Calculated properties

MgSc3Ru2 (space group P4/mmm), (110) surface, 4.5 Å film by HISS (remark: doubtful: it includes the strain energy of another functional's geometry) -> surface energy 1.77 J/m²